First-principles data

| Formula | System | Theory | Remark | Infrared intensity (per cell, summed over both in-plane directions) [km/mol] |
|---|---|---|---|---|
| SiO2(101) (α-cristobalite, 4.9 single silanols/nm²) | band of the antisymmetric deformation of CH3 bonded to Si (6 modes per cell) at the reacting site before the step O-SiMe3* + AlMe2(OiPr) → O-AlMe(OiPr)* + SiMe4 (earlier: SiMe3(NMe2) binds at O-H and loses NMe2 as HNMe2), 1.6 nm² cell | GGA-PBEsol | not checked against measurements; rough, from few k-points | 6.5 |